At the r2SCAN+rVV10 level, a-(In$_2$O$_3$)$_{0.205}$(SnO$_2$)$_{0.41}$(ZnO)$_{0.386}$ (remark: a learned potential made the glass) shows a harmonic heat capacity (500 K) of 0.456 J/(g K) and a harmonic heat capacity (600 K) of 0.469 J/(g K).
According to r2SCAN+rVV10, amorphous Sb33Ge31Te36 (remark: a learned potential made the glass) has a harmonic heat capacity (500 K) of 0.227 J/(g K) and a harmonic heat capacity (600 K) of 0.228 J/(g K).